First-principles data

crystal; space group; case; method; result; observed
2H-gallium antimonide; -; -; r2SCAN meta-GGA; "a-axis lattice constant 4.321 angstrom; unit-cell parameter c 7.129 angstrom; calculated density 5.516 g/cm³; average nearest-neighbor distance ⟨dNN⟩ 2.652 angstrom; mean Ga–neighbor distance (4 nearest neighbors) 2.655 angstrom"; GaSb (F-43m): density 5.61 g/cm³ (300 K)
Au3CuSn2Sb2; P2/m; 1 + 1 superlattice; GGA-PBE; formation energy -0.09 eV atom⁻¹; -